Simulation summary

| Crystal | Symmetry | Case | Functional | Remark | Result |
|---|---|---|---|---|---|
| CuPdO2 | Pmna | - | Meep, on r²SCAN with the gap of HSE06 | - | WGP extinction ratio at 365 nm 18.8 dB; TM transmittance of the wire-grid polarizer at 365 nm 71 % |
| orthorhombic Ag2GeS3 | Cmc21 | - | HSE06, with r²SCAN's spin-orbit correction | - | computed photodiode band gap 1.63 eV |
| CdI2-type titanium ditelluride | - | - | optB86b-vdW | - | net magnetization 0.00 μB per atom |
| monoclinic dysprosium pyrogermanate (Dy2Ge2O7) | C2/m | - | HSE06 | - | cell volume per atom 14.1 Å3/atom |
| Gd3MgO | Pm-3m | - | r2SCAN | - | G-modulus 40 GPa; modulus of elasticity 100 GPa |
| tetragonal CuMg2GaS4 | I-42m | - | r2SCAN | - | phonon thermal conductivity κph in the direction where it is highest, from the Boltzmann equation with r2SCAN at room temperature 6.79 W/(m·K) |
| (110)-oriented orthorhombic Mn2Co3Ga surface | Cmmm | - | r2SCAN | - | surface energy σ 2.23 J/m^2 |
| monoclinic AgBTeS | Cc | - | r2SCAN | - | cell volume per atom 19.8 Å3/atom |
| Ga2SiTe | P-4m2 | temperature: 600, bands: hse06, carriers: electrons, doping: 19 | r²SCAN's bands fitted to HSE06's (with spin-orbit coupling) | - | Eg used (HSE06+SOC) 0.72 eV |
| Heusler Ni2HfAl | Fm-3m | (211) surface, no spin | r2SCAN | - | surface energy σ 2.25 J/m^2 |
| tetragonal LiHfPd | P4/nmm | - | r2SCAN | - | net magnetization 0.00 μB per atom |
| (011)-oriented monoclinic Na4Sn2Bi5 surface | P2/m | - | r²SCAN+rVV10 | - | surface energy σ 0.44 J/m^2 |
| rhombohedral Sr3Cr2O8 | R-3m | - | r²SCAN, with independent particles | - | k_film(193 nm) 0.91; film refractive index at 193 nm 2.15 |
| BaHg | Pm-3m | - | r2SCAN | - | formation energy from the elements -0.59 eV/atom |
| wurtzite MgTe | P63mc | - | HSE06+D3 | - | net magnetization 0.00 μB per atom |
| Y5HfIr6 | Cmmm | (021) surface | r2SCAN | - | surface energy σ 1.59 J/m^2 |
| MnHfCl6 | P-31c | - | r²SCAN+U+rVV10 | the magnetic order is undecided | largest local moment 4.49 μ_B; spontaneous magnetization 0.00 T; E(lowest non-FM order) − E(FM) 0.0 meV per magnetic atom |
| tetragonal SrPt3As | P4mm | - | the Boltzmann equation for a metal (on r²SCAN's electron-phonon coupling, with PBEsol's spin-orbit correction) | - | r2SCAN electron mean free path at room temperature, including any spin-orbit correction 4.0 nm; phonon-limited electrical resistivity at room temperature 46.29 μΩ·cm; r2SCAN resistivity of a square wire of width 8 nm at room temperature, including any spin-orbit correction 39.4 μΩ·cm; Drude relaxation time at room temperature (r2SCAN, with any spin-orbit correction) 5.5 fs; resistivity anisotropy ρ_max/ρ_min (r2SCAN, with any spin-orbit correction) 1.98; lowest principal value of ρe-ph at room temperature from r2SCAN with any correction for spin-orbit interaction 31.04 μΩ·cm |
| (100)-oriented orthorhombic NbRhSb surface | Pnma | - | r2SCAN | - | surface energy σ 0.93 J/m^2 |
| CaCuGa4 | Cmcm | - | linear response in r²SCAN | - | electron-phonon coupling constant λ 0.57 |
| tetragonal GeS2 | I-42d | - | PBEsol, for one domain at 0 K | - | absolute value of the piezoelectric charge constant d33 along the c axis 0.0 pC/N |
| monoclinic SrCaGa4O8 | P21 | - | r2SCAN | - | high-frequency dielectric constant 3.22; frequency of the lowest-lying optic mode at the zone centre 76 1/cm; frequency of the highest optical mode at the Γ point (LO–TO splitting included) 795 1/cm; mean wavenumber of the polar vibrational modes 146 1/cm |
| monoclinic Bi5Ru2O12 | C2/m | - | Meep, on r²SCAN with the gap of HSE06 | - | WGP extinction ratio at 248 nm 24.5 dB; TM transmittance of the wire-grid polarizer at 248 nm 48 % |
| Ti4Al | P21/m | - | r2SCAN | - | cell volume per atom 16.9 Å3/atom |